* InAlCl6 (C2, #5), two-dimensional crystal, layer count 1: rVV10 energy of cleavage 0.22 J/m2